DFT results

Task: estimate the DD-RSH-CAM result for a strontium substitutional on aluminum (SrAl) in ordered In0.5Al0.5P [P-4m2] (remark: this charge state isn't settled).
Answer: minimum Sr–P interatomic distance in charge state +1 2.85 Å and distance of the Sr atom from the lattice site, charge +1 0.68 Å